DFT results

Co-substituted Σ5 (210)[001] STGB (Al site) of CsCl-type RuAl, areal solute density 2.51 atoms/nm² by r2SCAN → shortest Co-Ru distance 2.53 Å, shortest Co-Al distance 2.70 Å, shortest Co-Co distance 2.98 Å, expansion normal to the boundary, relative to the clean one 0.00 Å
pristine Mo(110), surface Mo atom (bonded to 10 Mo, and to Hf of the adsorbate; level with the adsorbate-free surface's top heavy atom; one of 2 alike) beside intact adsorbed HfCp(NMe2)3, at a coverage of 0.89/nm² by PBEsol ΔSCF on r²SCAN+rVV10 geometries (remark: its lab check passed, but had no case like this; partly dissociated, with a bond stretched by over 18%) → core-level Mo 3d5/2 binding energy (from the Fermi level, calibrated to one measured line) 227.50 eV, core-level Mo 3d5/2 binding-energy shift (relative to the substrate's own line) -0.40 eV
the aqueous cleavage of the Si-O bond of SiF3-OSiH3 (a cluster model of SiO2) by F⁻, 1 further explicit water, etchant at 1 mol/L, associative path by LC-ωPBE-D3(BJ)/SMD//B3LYP-D4 (remark: this method missed its lab check; the change with temperature is unreliable; with so few waters the barrier may be far off) → log10 of the Eyring rate per bond in s⁻¹ (80 °C, 1 mol/L of etchant) 1.8
the reaction NiCp(NO)* → Ni(Cp)* + NO* on Ni/Si-terminated NiSi(111) precovered with 5.2 Cl per nm², 1.16 nm² cell by r²SCAN+rVV10//rev-vdW-DF2 (remark: the same calculation in rev-vdW-DF2 missed its lab check on clean surfaces' barriers; the layer rearranges into a higher form than its reference, and a lower one may exist; the search may have missed a lower arrangement of the layer) → activation barrier from the adsorbed reactant 0.53 eV, energy of the transition state relative to the gas-phase reactant -1.70 eV, energy of the transition state less that on the clean surface, both relative to the gas 1.20 eV